Calculated properties

- RhAl3 intermetallic [No. 63]: DFT-LDA (remark: doubtful: it includes the strain energy of another functional's geometry) energy relative to the P63/mmc phase -6.93 meV per atom
- SbAlSe3 [No. 160]: r2SCAN+rVV10 electron effective mass m* 0.30 m_e
- calcium scandium titanium oxide CaSc2TiO6 [No. 148], on the lattice of CaSc2HfO6: DFT (PBEsol) calculated direct band gap 3.455 eV
- CuSbS [Pnma]: r2SCAN meta-GGA volume 22.5 Å³ per atom
- NbGaPd2 [F222]: r2SCAN meta-GGA volume 15.4 Å³ per atom
- BaPdAgGa [R3m]: r2SCAN meta-GGA lowest ω_opt(Γ) (< 0 if imaginary) 55.14 cm^-1
- barium zinc oxide Ba3ZnO4 [No. 65]: DFT-LDA volume 18.3 Å³ per atom
- barium zirconium titanium oxide Ba2ZrTiO6 [No. 225], +0.75% uniaxial strain along [111]: r2SCAN0+SOC calculated direct band gap 4.893 eV
- LaTlS2 [R3m]: SCAN0 volume 29.4 Å³ per atom
- AuCuGa4 intermetallic [No. 123]: PET-OMat-S (machine-learned potential) bulk modulus B 75 GPa
- rubidium sodium tantalum selenide RbNa2TaSe4 [No. 121], at 4 GPa: DFT (PBEsol) (remark: without LO-TO splitting) maximum zone-center phonon frequency (no LO-TO splitting) 283 cm^-1
- NaGaPH [No. 156]: PBEsol+D3(BJ)+SOC calculated direct band gap 2.171 eV
- scandium gallium carbide Sc2GaC [No. 160]: HSE06 hybrid DFT volume 17.2 Å³ per atom
- Ga3AlPSb3 [Cm], -2% biaxial strain in the (010) plane: HSE06 hybrid DFT calculated band-gap energy 0.57 eV
- Ag2Te2Se [No. 12], +2.4% shear strain between [100] and [010]: DFT (PBEsol) lowest ω_opt(Γ) (< 0 if imaginary) 45.36 cm^-1
- Si2Se3S [No. 5]: PET-OMAD-S+D3(BJ) (machine-learned potential) (remark: doubtful: it relaxed to a cell whose proportions differ from the given one's by over 8%) volume 22.5 Å³ per atom